First-principles data

PBE run on WMoO6 (space group P21/m) finished: lattice constant a = 6.707 Å, lattice constant b = 5.329 Å, lattice constant c = 6.707 Å, density = 5.394 g/cm³, mean distance to the nearest neighbour = 1.822 Å, β of the conventional cell = 105.2 °